DFT-r2SCAN gives Al2 La3 Sm1 in Fmm2 a volume per atom of 29.4 Å^3/atom.
DFT-PBE gives cubic Laves phase LaAl2 in Fd-3m a volume per atom of 22.6 Å^3/atom.